First-principles data

According to transition-state theory on rev-vdW-DF2//r²SCAN+rVV10, the reaction GaCl3(g) + H* → GaCl2* + HCl(g) (exchange with a surface group; the two bonds swap partners) at a surface Si atom on H-covered Si(111) (1.15 nm² cell) (remark: not checked against measurements) has a log10 of the rate constant of crossing the barrier in s⁻¹ (from the adsorbed state, 800 °C) of 7.3 and a log10 of the rate constant of crossing the barrier in s⁻¹ (from the adsorbed state, 1000 °C) of 8.2.

According to transition-state theory on r²SCAN+rVV10, the reaction SiH2* → SiH* + H* (decomposition of an adsorbed fragment; the group's H moves to a surface Si atom that is bonded to its site) bridging neighbouring atoms of two dimers in one row (Si and Si) on otherwise clean Si(001)-2×1 with one Ge atom in the nearest like top site not bonded to the site (surface supercell of 2.36 nm²) (remark: this method missed its lab check on barriers; the reference surface relaxed to a lower form) has a log10 of the rate constant of crossing the barrier in s⁻¹ (400 °C) of 6.0, a log10 of the rate constant of crossing the barrier in s⁻¹ (600 °C) of 7.7, a log10 of the rate constant of crossing the barrier in s⁻¹ (800 °C) of 8.7 and a log10 of the rate constant of crossing the barrier in s⁻¹ (1000 °C) of 9.4.

According to transition-state theory on HSE06-D3(BJ)//r²SCAN+rVV10, the reaction HfCl4 → HfCl3* + Cl* (dissociative adsorption) on bare α-quartz SiO2(0001), closed by siloxane bridges (1.44 nm² cell) (remark: r2SCAN+rVV10 missed its lab check on barriers; a lower path may exist; may be largely strain; the saddle may be that of another motion) has a log10 of the rate constant of crossing the barrier in s⁻¹ (from the adsorbed state, 300 °C) of -23.1 and a log10 of the rate constant of crossing the barrier in s⁻¹ (from the adsorbed state, 400 °C) of -17.9.